First-principles data

With r2SCAN+U, we obtain for rhombohedral TiRuF₆ (No. 148) an elastic constant (C15) of -11.2 GPa.
Calculations on tetragonal WCr₂Ni₉ (No. 123) with r²SCAN yield an elastic constant (C11) of 301 GPa, an elastic constant (C12) of 165 GPa, an elastic constant (C13) of 169 GPa, an elastic constant (C33) of 291 GPa, an elastic constant (C44) of 137 GPa and an elastic constant (C66) of 137 GPa.
Calculations on monoclinic Mg₂Pd₃O₈ (No. 12) with r²SCAN yield an elastic constant (C44) of 73.8 GPa, an elastic constant (C55) of 51.8 GPa, an elastic constant (C66) of 29.4 GPa, an elastic constant (C15) of 25.3 GPa, an elastic constant (C25) of -10.8 GPa and an elastic constant (C35) of -9.1 GPa.
With r²SCAN, we obtain for orthorhombic Hf₂Ga₃Al (No. 65) an elastic constant (C44) of 66.4 GPa, an elastic constant (C55) of 92.0 GPa and an elastic constant (C66) of 74.7 GPa.
Calculations on rhombohedral Ca₃LaRhO₆ (No. 167) with r²SCAN yield an elastic constant (C11) of 149 GPa, an elastic constant (C12) of 95.5 GPa, an elastic constant (C13) of 89.2 GPa, an elastic constant (C33) of 258 GPa, an elastic constant (C44) of 50.1 GPa and an elastic constant (C14) of 11.4 GPa.
With r²SCAN, we obtain for monoclinic BaAl₂TeO₆ (No. 15) an elastic constant (C46) of -4.6 GPa.
With r2SCAN+rVV10, we obtain for triclinic C₆H₆N₄O₃Pb (No. 2) an elastic constant (C44) of 16.2 GPa, an elastic constant (C55) of 10.2 GPa, an elastic constant (C66) of 10.3 GPa, an elastic constant (C14) of -3.4 GPa, an elastic constant (C15) of 1.9 GPa and an elastic constant (C16) of 2.7 GPa.
Calculations on TaVW3 (Cmcm) with r²SCAN yield an elastic constant (C44) of 70.6 GPa, an elastic constant (C55) of 123 GPa and an elastic constant (C66) of 78.3 GPa.
Calculations on tetragonal Sr₂LaPt (No. 129) with r²SCAN yield an elastic constant (C11) of 53.9 GPa, an elastic constant (C12) of 20.0 GPa, an elastic constant (C13) of 13.2 GPa, an elastic constant (C33) of 32.8 GPa, an elastic constant (C44) of 11.7 GPa and an elastic constant (C66) of 14.9 GPa.
With r²SCAN, we obtain for AgTe2F9 (P-1) an elastic constant (C11) of 34.9 GPa, an elastic constant (C12) of 18.6 GPa, an elastic constant (C13) of 23.6 GPa, an elastic constant (C22) of 42.9 GPa, an elastic constant (C23) of 28.9 GPa and an elastic constant (C33) of 52.4 GPa.
With r²SCAN, we obtain for monoclinic PZT 75/25 (Pb₄Zr₃TiO₁₂) (No. 6) an elastic constant (C11) of 152 GPa, an elastic constant (C12) of 98.4 GPa, an elastic constant (C13) of 110 GPa, an elastic constant (C22) of 242 GPa, an elastic constant (C23) of 77.4 GPa and an elastic constant (C33) of 187 GPa.
With r²SCAN, we obtain for hexagonal Y₃RuIn₃Ge₂ (No. 189) an elastic constant (C11) of 149 GPa, an elastic constant (C12) of 47.9 GPa, an elastic constant (C13) of 62.3 GPa, an elastic constant (C33) of 153 GPa and an elastic constant (C44) of 69.5 GPa.